First-principles data

| compound | system | theory | remark | result |
|---|---|---|---|---|
| AlN(10-10), with one NH2 on each top Al and one H on each top N | surface N atom (bonded to 2 H and Al, and to Hf of the adsorbate; 0.1 Å above the adsorbate-free surface's top heavy atom; one of 2 alike) beside intact adsorbed HfCl4, coverage 1.08 per nm² | PBEsol ΔSCF on r2SCAN+rVV10 geometries | its lab check passed, but had no case like this | N 1s binding energy (referenced to the vacuum level of the adsorbate-free surface, calibrated to one measured line) 402.59 eV; N 1s core-level shift with respect to the substrate line 1.65 eV |
| cleavage of hydrogen from surface-bound CH2C, with CHC and H both staying adsorbed, on Al3Ti(110) terminated by aluminum | - | harmonic transition-state theory on RPBE//rev-vdW-DF2 | - | log10 of the rate constant of the forward reaction in s⁻¹ at 200 °C 0.9; log10 of the rate constant of the forward reaction in s⁻¹ at 300 °C 3.0; log10 of the rate constant of the forward reaction in s⁻¹ at 400 °C 4.5; log₁₀(k_−1/s⁻¹), reverse step, per site with θ = 1 for each reacting adsorbate, T = 300 °C 8.1 |
| the reaction CH3N(C)CHC* → CH3NC* + CHC* on Co(0001) | - | rev-vdW-DF2 | - | C–N distance in the transition state, breaking bond 2.18 angstrom; imaginary frequency of the transition state (magnitude, rigid slab) 351 cm⁻¹; net Bader charge on the adsorbate in the activated complex -1.02 e; E_ZPE(TS) − E_ZPE(IS) -0.11 eV |
| In cluster of 4 atoms on the hydroxylated α-Al2O3(0001) surface, with 15.3 bridging OH per nm² | lowest-energy non-flat-lying structure | r2SCAN+rVV10 | - | minimum intra-cluster In-In bond length 2.69 angstrom; nearest-neighbour distance to surface O 2.35 angstrom; sum of the Bader charges of the cluster atoms 0.15 e; Hirshfeld-partitioned net spin moment on the supported cluster 0.0 Bohr magnetons; cluster–support adhesion energy, E_adh (gas-phase cluster fixed in the adsorbed geometry as reference, positive for binding) 1.72 eV |